{"formula": "Zn4SeS3", "sg": "P-43m", "case": "N on Se's site, an ordered alloy", "xc": "r²SCAN", "remark": "this charge state isn't settled", "nearest-neighbor N-Zn distance (charge state 0) [Å]": 1.98, "off-center distance of the N dopant, charge state 0 [Å]": 0.03}